Computed values

| Crystal | Symmetry | Case | Method | Remark | Result |
|---|---|---|---|---|---|
| monoclinic HfO2 | P21/c | Al on Hf's site next to interstitial Cu, charge +1, spin 1/2, about C1 symmetry, nucleus: O with 1 Al at 1.92 Å, 1 Cu at 1.95 Å and 2 Hf at 2.17 to 2.22 Å, 1.95 Å from the atom with the most spin | HSE06 | - | ¹⁷O A_iso -40.9 MHz; electron–nuclear dipolar coupling constant T for ¹⁷O (A∥ = A_iso + 2T) -15.1 MHz; ¹⁷O quadrupole coupling constant 3.54 MHz; nuclear quadrupole coupling asymmetry η 0.62; net unpaired spin inside the atomic Voronoi polyhedron 0.082 electrons; Ns↑ − Ns↓ in the atom's PAW sphere 0.005 electrons |
| theta-Al2O3 | C2/m, No. 12 | N–N defect pair (N(O)–N(O)), charge -1, spin 1/2, on the O site with 3 Al at a mean 1.79 Å and the O site with 3 Al at a mean 1.79 Å, about C2h symmetry, nucleus: O with 3 Al at 1.74 to 1.87 Å, 2.94 Å from the atom with the most spin, mean of 4 alike | r2SCAN on HSE06 geometries | this charge is never the stable one; in a test radical the isotropic part was over 25% off the all-electron value | ¹⁷O A_iso 0.91 MHz; electron–nuclear dipolar coupling constant T for ¹⁷O (A∥ = A_iso + 2T) -0.12 MHz |
| HfZrO4 | Pc, No. 7 | Al–Ti defect pair (Al(Hf)–Ti(Hf)), polar orthorhombic phase, Hf and Zr in alternate (001) planes, charge -2, spin 1/2, about C1 symmetry, nucleus: O with 2 Zr at 2.09 to 2.22 Å, 1 Al at 2.10 Å and 1 Ti at 2.12 Å, 2.12 Å from the atom with the most spin | r2SCAN on HSE06 geometries | in a test radical the isotropic part was over 25% off the all-electron value | ¹⁷O A_iso -0.19 MHz; electron–nuclear dipolar coupling constant T for ¹⁷O (A∥ = A_iso + 2T) -2.07 MHz |
| monoclinic ZrO2 | P21/c | Mo on Zr's site, charge 0, spin 1, about C1 symmetry, nucleus: O with 1 Mo at 2.05 Å and 2 Zr at 2.06 to 2.13 Å, 2.05 Å from the atom with the most spin | r2SCAN on HSE06 geometries | in a test radical the isotropic part was over 25% off the all-electron value | ¹⁷O A_iso -2.29 MHz; electron–nuclear dipolar coupling constant T for ¹⁷O (A∥ = A_iso + 2T) -2.85 MHz |